A Ga atom (bonded to 4 O and 1 H; to 5 O without the defect; 1.83 Å from the defect) at an O vacancy holding two H (charge +2; as one H on metal and a hydroxyl; the missing O was bonded to 3 Ga; nearest metals Ga at 1.6 Å, Ga at 2.0 Å, Ga at 2.3 Å, Zn at 3.1 Å and Ga at 3.2 Å) in amorphous Ga-Zn oxide (Ga:Zn = 2:1) was studied in LAK on r2SCAN geometries (remark: such values missed their lab check; a learned potential made the glass), where its ⁷¹Ga C_Q equals 21.9 MHz.
Si3Ge:B (P-4m2, [B] = 7.5×10²⁰ cm⁻³, 6.25% of Ge sites) (atomically ordered alloy, neutral dopants on a regular lattice, r2SCAN cell of the dopant-free crystal, SOC off) was studied in HSE06 on r2SCAN geometries (remark: not checked against measurements), where its VBM energy of the doped crystal relative to the pristine VBM, after alignment at the host cores equals 0.105 eV, its VBM spectral weight equals 99 %, its atom-projected weight of B at the valence band edge E_V equals 2.0 %, its conduction-band shift ΔE_c relative to the undoped crystal, aligned at the host cores equals 0.077 eV, its spectral weight P_Km(k) of the conduction band edge state equals 95 % and its B character of the CBM equals 0.6 %.